DFT (LDA) predicts that Au₄Si in I4̄2m (remark: without LO-TO splitting) has a highest phonon wavenumber at q = 0 (without LO–TO splitting) of 341 cm^-1.